Formula	Case	Functional	Lattice constant a [Å]	Average distance from the impurity site to the 6 nearest atoms [Å]	ΔV_atom/V_atom [%]
elpasolite K2NaAlF6	Pb on the Na site, 1 out of 4	r2SCAN	8.323	2.417	9.682